Computed values

Compound & Space group & System & Functional & Remark & Result \\
\hline
monoclinic selenium & C2/m & at a pressure of 1 GPa & DFT-LDA & doubtful & density of states within about 0.2 eV of the Fermi level 0.151 states/eV per atom \\
orthorhombic SrHfMo$_{2}$P$_{6}$ & Pma2 & (001)-plane biaxial strain: +1% & DFT (PBE) & - & density of states within about 0.4 eV of the Fermi level 0.412 states/eV per atom \\